Calculated properties

- Hg3Zn2Te5 (I-4m2), +1.2% uniaxial strain along [001]: PBEsol (remark: without LO-TO splitting) highest zone-center phonon 179 cm⁻¹
- Au1 Ba2 Cu1 (Fm-3m): HSE06 density of states within about 0.2 eV of the Fermi level 0.887 states/eV per atom, shear modulus (Hill average) 12.67 GPa, Young's modulus (Hill average) 32.67 GPa, elastic constant C11 46.07 GPa, elastic constant C12 15.77 GPa, elastic constant C44 11.24 GPa
- Ba1 Ca2 O3 (Immm): HSE06 computed band gap 4.2 eV
- Rh1 Te1 Y1 (F-43m), -2.4% biaxial strain in the (111) plane, other dimensions held: HSE06 computed smallest direct gap 1.117 eV
- Al4 Au1 Cu1 (I422), on the lattice of Mg4AuCu: HSE06 lowest optical phonon at the zone centre (negative if imaginary) 56.90 cm⁻¹
- ordered Mg0.5Zn0.5Ti (P4mm): r2SCAN (remark: doubtful) electrons' mean free path at 300 K 2.749 nm
- ordered In0.25Ga0.75P0.5Sb0.5 (P-4m2), on the lattice of InGa3P2As2: HSE06 computed smallest direct gap 0.649 eV
- N1 Sn1 Zr2 (R-3m): PBEsol lowest optical phonon at the zone centre (negative if imaginary) 88.97 cm⁻¹
- S1 Sn1 Te1 (P6_3mc), +2% uniaxial strain along [1-100], other dimensions held: HSE06+D3(BJ) density of states within about 0.2 eV of the Fermi level 0.084 states/eV per atom, energy relative to the unstrained cell 2.826 meV/atom, uniaxial stress, positive in tension 1.832 GPa
- Cu1 Ti1 Zr2 (P4_2/mmc): PBEsol elastic constant C33 200.7 GPa, elastic constant C44 27.74 GPa, Poisson's ratio (Hill average) 0.340, longitudinal speed of sound in a polycrystal 5.007 km/s, transverse speed of sound in a polycrystal 2.466 km/s, elastic Debye temperature 314.9 K
- Lu2 N1 (R-3m): HSE06 volume 19 Å³ per atom
- Sc3H2FBr3I3 (Cm): vdW-DF-cx formation energy -1.9 eV per atom
- IrRhIn2 (Fm-3m): HSE06 computed band gap 0.0 eV
- ordered ZnSn0.5Si0.5N2 (I-4), -1% biaxial strain in the (001) plane: r2SCAN+D3(BJ) energy relative to the unstrained cell 1.664 meV/atom, mean in-plane stress, positive in tension -2.319 GPa
- ordered Sr0.75Ca0.25RuP (I4mm): r2SCAN+SOC (remark: doubtful: it includes the strain energy of another functional's geometry) formation energy -0.9 eV per atom
- LiScS2 (P-3m1): PET-OMat-S+D3(BJ) (machine-learned potential) volume 17 Å³ per atom
- Al1 Sc1 Se3 Sr1 Te1 (Aem2): PBEsol bulk modulus 31 GPa
- Hf1 Ir7 (Fm-3m): MACE-MPA-0 (machine-learned potential) bulk modulus 332 GPa
- Ge1 La1 S1 (P4/nmm): HISS volume 24 Å³ per atom
- Au1 Sn1 (Cmcm): AM05 (remark: doubtful: it includes the strain energy of another functional's geometry) energy relative to the P63/mmc structure 33.83 meV/atom
- ScTi2InC (P4/mmm): PET-OMat-S (machine-learned potential) lowest optical phonon at the zone centre (negative if imaginary) 139.1 cm⁻¹
- ordered Hf0.75Zr0.25 (P-6m2): PET-OMat-S (machine-learned potential) volume 23 Å³ per atom
- Ca1 Nb1 O6 Sb1 (Cm): MACE-MPA-0+D3(BJ) (machine-learned potential) formation energy -2.5 eV per atom
- Al2 C1 O1 (R-3m), +2.25% biaxial strain in the (10-10) plane: evGW0@PBEsol computed smallest direct gap 1.660 eV